Calculations on the 2H polytype of MoSe2 (P63/mmc) with vanadium replacing 12.5% of the molybdenum (2.0×10²¹ dopant atoms per cm³) (bulk layered compound, periodic impurities in the neutral charge state, lattice vectors from r2SCAN+rVV10 before doping, SOC off) with LAK on r2SCAN+rVV10 geometries (remark: not checked against measurements) yield a Fermi level position below the VBM in a rigid-band model of the undoped host with the same number of holes of 0.464 eV and a g(EF) of the undoped host in the rigid-band model at equal hole concentration of 1.3e+22 per eV per cm³.

With LAK on r2SCAN geometries, we obtain for Zn-doped GaAs (F-43m, 6.9×10²⁰ cm⁻³, 3.12% of Ga sites substituted) (without spin-orbit coupling, periodic arrangement of neutral dopant atoms, undoped bulk r2SCAN cell dimensions) (remark: not checked against measurements) a depth of the Fermi level below the VBM (pristine host, same hole density, compensating jellium) of 0.221 eV.